[r²SCAN] LiTl₂CrF₆ (011̄2) [R3̄m]: ionization energy = 5.61 eV
[r2SCAN+rVV10] β-TeO₂ (001) [Pbca]: ionization energy = 6.08 eV
[r²SCAN] BeAlAsTe (112̄0) [R3m]: ionization energy = 5.55 eV
[r2SCAN+rVV10] ordered Mg₀.₅Cd₀.₅Cl₂ (001) [P2/m]: ionization energy = 8.26 eV
[r²SCAN] SrTiPd2Bi2 [I-42d], (001) surface: ionization energy = 3.58 eV
[r²SCAN] BaSnS₃ (011) [Pnma]: ionization energy = 5.63 eV
[r2SCAN+rVV10] SOF₂ (100) [Pmn2₁]: ionization energy = 8.40 eV
[r²SCAN] ordered CsBr₀.₅Cl₂.₅ (010) [P2₁/m]: ionization energy = 6.50 eV
[r2SCAN+rVV10] TlLuTe₂ (0001) [R3̄m]: ionization energy = 3.74 eV
[r2SCAN+rVV10] Cs3AlBi2 [Immm], (110) surface: ionization energy = 2.34 eV
[r2SCAN+rVV10] PbPtS3 [Pnma], (001) surface: ionization energy = 4.89 eV
[r2SCAN+U] Ta₂VO₆ (110) [P4₂/mnm]: ionization energy = 4.82 eV
[r²SCAN] Er2O2(SO4) [C2/c], (310) surface (remark: 4f levels left out): ionization energy = 7.09 eV
[r²SCAN] Ba₂Sc₂O₅ (010) [Pbam]: ionization energy = 4.56 eV
[r²SCAN] Y₂O₃ (213̄4) [R3̄]: ionization energy = 4.64 eV
[r²SCAN] Si₂ON₂ (110) [Pbcn]: ionization energy = 6.92 eV
[r2SCAN+rVV10] Hg3SeS2 [Pnma], (010) surface: ionization energy = 5.54 eV
[GGA-PBEsol] CoScTe (110) [F4̄3m], NM calculation: ionization energy = 3.62 eV
[r²SCAN] Ca2Mg(CO3)3 [P-3c1], (10-14) surface: ionization energy = 6.29 eV
[r2SCAN+rVV10] Tl₂SrTe₂ (0001) [R3̄m]: ionization energy = 3.79 eV
[r2SCAN+rVV10] Mg₃Si₂Te₆ (0001) [R3̄]: ionization energy = 4.93 eV
[r²SCAN] Mn₆TeO₁₂ (0001) [R3̄]: ionization energy = 6.95 eV
[r2SCAN+rVV10] rock-salt SnTe [Fm-3m], (100) surface: ionization energy = 4.15 eV
[r²SCAN] BeCN2 [Cmc21], (110) surface: ionization energy = 5.91 eV
[r²SCAN] rutile PbO₂ (110): ionization energy = 7.79 eV
[r²SCAN] Al₂WO₆ (110) [P4₂/mnm]: ionization energy = 7.77 eV
[r2SCAN+U] ZnNiMnF₆ (110) [P4₂nm]: ionization energy = 6.73 eV
[r²SCAN] Ba₂Hg(BO₃)₂ (001) [Pbca]: ionization energy = 4.92 eV
[r²SCAN] β-PbO (100): ionization energy = 4.94 eV
[r²SCAN] CuAl₃Sb₂Te₂ (001) [P4̄m2]: ionization energy = 5.46 eV
[r2SCAN+rVV10] PbYBiZrO₆ (100) [P4bm]: ionization energy = 5.94 eV
[r2SCAN+rVV10] CsDySb2Se5 [Pnma], (001) surface (remark: 4f levels left out): ionization energy = 5.20 eV